Task: estimate the r2SCAN-D4//ωB97X-D3(BJ) result for vapor-phase HBr addition to MoOCl₄ producing Mo(OH)BrCl₄ (remark: not checked against measurements).
Answer: ΔH_r(T = 298 K) 53.1 kJ/mol

Q: What does ωB97M-V//ωB97X-D3(BJ) give for the gas-phase ligand-exchange reaction GeH₂(CH₃)₂ + Al(CH₃)₃ → GeH(CH₃)₃ + AlH(CH₃)₂ (remark: not checked against measurements)?
A: The ΔH_r(T = 298 K) is 12.4 kJ/mol, the ΔG_r at 1 bar and 100 °C is 12.2 kJ/mol, the ΔG_r at 1 bar and 200 °C is 11.8 kJ/mol, the ΔG_r at 1 bar and 300 °C is 11.3 kJ/mol and the ΔG_r at 1 bar and 400 °C is 10.8 kJ/mol.

Task: estimate the PBE0-D3(BJ)//ωB97X-D3(BJ) result for the gas-phase oxygen transfer Pt(CH2CHCH2)2 + N2O → PtO(CH2CHCH2)2 + N2 (remark: the same calculation in ωB97M-V missed its lab check on transition metals' reaction enthalpies; a species has a lower, rearranged form).
Answer: ΔH_r(T = 298 K) 34.7 kJ/mol

Task: estimate the PW6B95-D3(BJ)//ωB97X-D3(BJ) result for the gas-phase insertion SiH(N(CH3)2)3 + SiCl2 → CH3N(CH3)Si(N(CH3)2)(SiHCl2)N(CH3)CH3.
Answer: ΔH_r(T = 298 K) -146.3 kJ/mol